Task: estimate the r2SCAN result for rhombohedral BBe2CsF2O3 [R32, No. 155].
Answer: principal component of the electric field gradient at the cesium site 2.56 ×10²¹ V/m², (V_xx − V_yy)/V_zz at the Cs site 0.00, modulus of the cesium nuclear quadrupole coupling e²Qq/h 0.212 MHz, highest pure quadrupole resonance frequency of cesium 0.045 MHz, principal component of the electric field gradient at the beryllium site -0.134 ×10²¹ V/m² and (V_xx − V_yy)/V_zz at the Be site 0.00

Task: estimate the r2SCAN result for orthorhombic Ni3Pt [Pmm2, No. 25].
Answer: logarithmic volume derivative of the magnetic moment 1.01 and B 210 GPa

Q: What does HSE06 give for rhombohedral Cs3Se8UY3 [R-3m, No. 166]?
A: The calculated band gap is 2.38 eV.

Q: What does r2SCAN give for monoclinic BaCu2S4Sn [C2, No. 5]?
A: The calculated direct gap E_g,dir with spin-orbit coupling included is 1.27 eV.
In the lab, BaCu2S4Sn (P31) shows a band gap of 2.05 eV.